Calculated properties

Crystal  System  Functional  Remark  Result
an extra Mo atom in amorphous Zn2SiO4  charge +3, mean over cells  DFT-r2SCAN  a learned potential made the glass  Q$_{Bader}$(Mo) at the initial minimum of the migration path 1.98 e; initial-state total magnetic moment for migration 3 μ_B; d$_{min}$(Mo–X), X = any atom, migration initial state 2.07 Å; lattice strain energy of the amorphous network before the migration jump 5.54 eV
Al(CH$_3$)$_2$* + IrCl(CO)$_3$* → Al(CH$_3$)$_2$Cl* + Ir(CO)$_3$* on IrAl(110) (Al/Ir termination)  -  r2SCAN+rVV10//rev-vdW-DF2  this method puts whole depositions too far uphill  Δ$_r$E for separately adsorbed species -0.78 eV
reaction TaCp(CO)2* → TaCp(CO)* + CO* on Si-terminated TaSi2(10-12)  -  RPBE//rev-vdW-DF2  the surface itself rearranges; the barrier may be too low, as DFT didn't follow the whole path  intrinsic activation energy of the surface step, from the adsorbed reactant 0.37 eV
polar orthorhombic (Pca21) HfO2 with Ti on 12.5% of the cation sites  (001) film at +2% biaxial strain, one quasi-random Hf28Ti4O64 cell, single domain, axis 1 the long one and 3 along the polarization as counted from fluorite  DFT-PBEsol  not checked against measurements  effective d$_{33}$ of a film clamped by its substrate, along the film normal -8.41 pm/V
surface reaction HCHO_ads → HCO_ads + H_ads on HfN(100), Hf/N termination  -  harmonic transition-state theory on RPBE//rev-vdW-DF2  the program warned about an electronic state  log₁₀ of the forward rate constant k$_f$ (s⁻¹) at 200 °C 2.2; log₁₀ of the forward rate constant k$_f$ (s⁻¹) at 300 °C 4.1; log₁₀ of the forward rate constant k$_f$ (s⁻¹) at 400 °C 5.5; log10 of the reverse rate constant in s⁻¹ at 300 °C, per site at unit coverages 7.7; log10 of the reaction probability per incident gas molecule at 300 °C 0.0
low-density amorphous InGaZnO$_4$ (5.53 g/cm³)  O atom (bonded to 1 In and 2 Ga; 2.74 Å from the defect) at an O vacancy (charge 0; the missing O was bonded to 2 In and 1 Ga; nearest metals Ga at 1.2 Å, In at 1.8 Å, In at 2.6 Å, Ga at 3.3 Å and Zn at 3.6 Å)  DFT-r2SCAN  such values missed their lab check; a learned potential made the glass  NQCC C_Q for ¹⁷O 5.02 MHz; asymmetry parameter of the nuclear quadrupole interaction 0.53
gaseous CH2NMe2⁻  singlet, anion of: dimethylaminomethyl radical  ωB97X-D3(BJ)  the ion is at best metastable  sum of Hirshfeld atomic charges in the CH$_2$ group -0.57 e; charge on the N atom from Hirshfeld population analysis (HPA) -0.24 e; q$_{Hirshfeld}$ per CH$_3$ group -0.09 e
Si–Si bond rupture on H₂O attack in aqueous medium (silicon represented by the cluster SiH(SiH$_3$)F–SiH$_3$)  pure water, 3 explicit water molecules added, via the associative pathway  PBE0-D3(BJ)/SMD//B3LYP-D4  this method missed its lab check; the change with temperature is unreliable  decadic logarithm of the Eyring–Polanyi rate per bond in s⁻¹ at 80 °C in neat water -1.6; decadic logarithm of the Eyring–Polanyi rate per bond in s⁻¹ at 160 °C in neat water -0.3